Computed values

When Br2Cl2CuRb2 in Cmce is calculated with constrained RPA (on PBEsol's bands without spin), the constrained-RPA on-site interaction U for the frontier d manifold is 1.9 eV, the U/W (cRPA, frontier d bands) is 3.70 and the ratio of the intersite electron-transfer energy cost to the hopping-induced orbital broadening is 4.64.